{"compound": "monoanion [Pt(C3H2O4)(OH)(H2O)]⁻ in water solution", "system": "square planar, singlet, ligand bound by 2 carboxyl O; ligand, in any protonation state: malonate", "method": "B3LYP-D4/C-PCM with no outer waters", "shortest bond length from Pt to the ligand's carboxyl O [Å]": 2.004, "longest bond length from Pt to the ligand's carboxyl O [Å]": 2.050, "bond length from Pt to hydroxide [Å]": 2.001, "bond length from Pt to water [Å]": 2.082}
{"compound": "aqueous-phase reaction of In(OH)2(NHInF2(H2O))(H2O) with H2O2 to give InF2(OOH)(H2O) and In(OH)2(NH2)(H2O)", "system": "purely implicit solvation in pure water, undissociated molecules at 1 M", "method": "PBE0-D3(BJ)/SMD//B3LYP-D4", "remark": "checked against only a few measurements", "Gibbs energy of reaction at 25 °C [kJ/mol]": 30.9}